We ran DFT-PBEsol on tetragonal TiCoGe₂ [P4/nmm] and found that its formation energy per atom is -0.51 eV/atom. When tetragonal InAl₄Sb₅ [I-4] is calculated with DFT-PBEsol, the formation energy per atom is -0.11 eV/atom.